formula  case  theory  remark  result
amorphous form of InGaZnO4  In atom (with a share of the trapped electrons; neighbours O at 2.10, 2.30 and 2.34 Å; nearest metal In at 2.82 Å; 2.56 Å from the defect) at interstitial H (charge -1; as a hydroxyl; nearest metals In at 2.5 Å, In at 2.5 Å, In at 2.6 Å, Zn at 2.9 Å and Ga at 3.1 Å)  HSE06 ΔSCF on r2SCAN geometries  not checked against measurements; a learned potential made the glass; metals trap two of the electrons, and in HSE06 such forms are almost never as stable as charge +1; includes a lasting rearrangement of the glass; without the cell's charged background, about 0.2 eV higher per unit of positive charge  core-level In 3d binding-energy shift (relative to its element's mean in the defect-free film) -0.05 eV
Ni_3/α-cristobalite SiO2(101) with 4.9 single Si–OH groups per nm²  unreacted with the surface  rev-vdW-DF2  the same calculation in r2SCAN+rVV10 missed its lab check; rests on an intact structure that is metastable against reacting with the surface; the flat form isn't level  energy of the heaped or upright form less the flat-lying form 0.01 eV